Simulation summary

SrCa2Al6 in P6/mmm by r2SCAN -> states at the Fermi level 0.46 per eV per atom
K3Ce3PaS8 in R-3m by r2SCAN+rVV10 -> electron mass (in the ab plane) 14 m_e, electron mass (along c) 6.2 m_e
Sr3Au6Ge2Si in P-3m1 by r2SCAN -> colour CIELAB (L*) 75, colour CIELAB (a*) 0.00, colour CIELAB (b*) -2, colour CIELAB (C*) 2
C31H41ClCuN5O in P1 by r2SCAN+rVV10 -> electron mass (at 2° from a) 11 m_e
Zr6NiSi2 in P-62m by r2SCAN -> resistivity times mean free path along worst axis 33.8 ×10⁻¹⁶ Ω m²
inverse spinel NiFe2O4 in Imma by r2SCAN+U -> mean Bader charge (Ni) 1.32 e, mean Bader charge (Fe) 1.87 e, mean Bader charge (O) -1.27 e
Fe12SiB5 in Immm by r2SCAN -> volume 9.7 Å³ per atom
Y3FePt12 in P4/mmm by r2SCAN -> formation energy -0.85 eV per atom